{"formula": "ordered Cd0.5Zn0.5Se0.5Te0.5", "sg": "P3m1, no. 156", "xc": "PET-OMAD-S (machine-learned potential)", "formation energy per atom [eV/atom]": -0.43}
{"formula": "yttrium gallium nitride YGaN2", "sg": "P3m1, no. 156", "xc": "LDA", "formation energy per atom [eV/atom]": -1.10}
{"formula": "AgAu2 intermetallic", "sg": "I4/mcm, no. 140", "xc": "PBEsol", "formation energy per atom [eV/atom]": 0.21}
{"formula": "TaRhAl2 intermetallic", "sg": "P4/mmm, no. 123", "xc": "PW91", "formation energy per atom [eV/atom]": -0.47}
{"formula": "YNi2P2", "sg": "I4/mmm", "xc": "LAK", "remark": "doubtful: it includes the strain energy of another functional's geometry", "formation energy per atom [eV/atom]": -0.95}
{"formula": "ZrCu intermetallic", "sg": "P4/nmm, no. 129", "xc": "rVV10", "formation energy per atom [eV/atom]": -0.15}
{"formula": "ordered Sc0.5Al0.5N", "sg": "P3m1, no. 156", "xc": "revTPSS", "formation energy per atom [eV/atom]": -1.44}
{"formula": "CoRuAl2 intermetallic", "sg": "P4/mmm, no. 123", "case": "2 + 2 superlattice", "xc": "PBE", "remark": "doubtful: it includes the strain energy of another functional's geometry", "formation energy per atom [eV/atom]": -0.58}
{"formula": "PbGe3O8", "sg": "Immm", "xc": "PBE", "formation energy per atom [eV/atom]": -1.32}
{"formula": "titanium vanadium carbide TiVC2", "sg": "R-3m, no. 166", "xc": "MS2", "remark": "doubtful: it includes the strain energy of another functional's geometry", "formation energy per atom [eV/atom]": -0.70}
{"formula": "HfTaCN", "sg": "P4/mmm", "xc": "SevenNet-0 (machine-learned potential)", "formation energy per atom [eV/atom]": -1.20}
{"formula": "yttrium monotelluride", "sg": "P-6m2, no. 187", "xc": "PBEsol", "formation energy per atom [eV/atom]": -1.35}